PBEsol run on calcium iridate (Pnma), (001) surface plane, 7.9 Å thin film finished: E_surf = 1.6 J/m²
LDA run on Mo2Ru3Ni (P-6m2), (11-20) surface, 4.1 Å film (remark: doubtful: it includes the strain energy of another functional's geometry) finished: E_surf = 3.2 J/m²